DFT results

Formula  Space group  Case  Method  Remark  Result
cubic MgHfZn₂  #225  -  SOGGA  doubtful: it includes the strain energy of another functional's geometry  ΔEf -0.13 eV/atom
cubic PdGa  #198  (001) facet, 14.6 Å film  r2SCAN+D3(BJ)-ATM  -  DOS within ~0.2 eV of EF 0.261 states/eV per atom
trigonal Au₂Cu₂Sn₃Bi  #156  -  r2SCAN+SOC  -  DOS within ~0.2 eV of EF 0.385 states/eV per atom
trigonal YCo₂P₂  #164  -  HISS  -  DOS within ~0.4 eV of EF 0.417 states/eV per atom
monoclinic YSc₅InN₇  #8  neutral antisite Y on the Sc sublattice (YSc) (site 3 of 5), 28-atom cell, from the pure elements  r2SCAN+D3(BJ)-ATM  -  formation enthalpy 0.71 eV
orthorhombic Hf₃TiIn  #63  Ta-on-Hf substitution (TaHf) (site 2 of 3), 3.33% Ta  TM  -  DOS within ~0.4 eV of EF 0.990 states/eV per atom
monoclinic Fe₂Pt₂Pd₅  #12  (010) facet, 3.8 Å film  r²SCAN  -  WF 4.83 eV
Ba2ThAg2Se5  C2/m  (100) surface, 12.7 Å film  HSE  -  theoretical energy band gap 2.01 eV
Ga3BNP3  Amm2  neutral Ga-on-B antisite, 48-atom cell, from the pure elements  HSE  doubtful: it includes the strain energy of another functional's geometry  formation enthalpy -0.03 eV
tetragonal Ta₂VSi₂  #127  -  GGA-PBEsol  -  lowest Γ-point phonon frequency excluding acoustic modes (imaginary reported as negative) 80.55 cm-1
Nb2IrAl3  P63/mmc  (10-10) surface, 13.4 Å film  GGA-PBEsol  -  DOS within ~0.2 eV of EF 0.487 states/eV per atom
YIrGa  Pnma  -  GGA-PBEsol  -  DOS within ~0.4 eV of EF 0.580 states/eV per atom
rhombohedral Li₂OsCl₆  #148  Ta-on-Os substitution (TaOs), 1 in 4  LDA  -  DOS within ~0.4 eV of EF 0.419 states/eV per atom; spin polarization P close to the Fermi level -59.47 %; total magnetic moment per cell 5.001 μB; highest spin moment of any atom 1.194 μB
orthorhombic Ca₃Mg₃Ni₄O₁₂  #65  -  r²SCAN  -  magnetic moment 0.18 μB per atom
trigonal Ba₂SrS₃  #164  (101̄0) facet, 7.6 Å film  LDA  doubtful: it includes the strain energy of another functional's geometry  surface formation energy 0.98 J/m2
Sc2PdAu  P4/mmm  neutral Pd vacancy, 32-atom cell  r²SCAN  -  DOS within ~0.4 eV of EF 0.717 states/eV per atom